DFT results

DD-RSH-CAM gives Cr on Li's site in Li8PbO6 (R-3) (remark: further charges may be stable) a (−1/+1) CTL above the VBM of 4.24 eV, a (−1/+1) CTL below the CBM of 1.62 eV, a (−3/−1) CTL above the VBM of 5.09 eV and a (−3/−1) CTL below the CBM of 0.77 eV.
DD-RSH-CAM predicts that an indium-on-cadmium antisite defect (InCd) in tetragonal AgCd2InS4 (I-42m) has a (0/+1) CTL above the VBM of 2.27 eV and a donor ionization energy (0/+1) of 0.03 eV.